Calculated properties

iridium (Ir) in Fm3̄m, free-standing 2.31 nm thick (100) film, conduction along [011] at 300 K, 12 atomic planes thick; r²SCAN (remark: not checked against measurements); Sharvin conductance per unit width 48.2 G₀/nm; ballistic conductance per unit area 1.62 ×10¹⁵ S/m²; ballistic conductance per unit area relative to bulk 0.805; CRTA conductivity divided by the bulk value at identical τ 0.661
rhodium metal (Rh) in Fm3̄m, free-standing 0.67 nm thick (110) film, 5 atomic layers thick, top surface covered by an ordered fluorine overlayer at 9.8 atoms nm⁻², T = 300 K, current ∥ [11̄0]; PBEsol on rescaled r2SCAN geometries (remark: not checked against measurements; functionals differ widely on its moments); ballistic conductance per unit width for a Fermi level shift of -0.2 eV 11.5 G₀/nm; ballistic conductance per unit width for a Fermi level shift of -0.1 eV 12.6 G₀/nm; ballistic conductance per unit width for a Fermi level shift of +0.1 eV 13.9 G₀/nm; ballistic conductance per unit width for a Fermi level shift of +0.2 eV 12.6 G₀/nm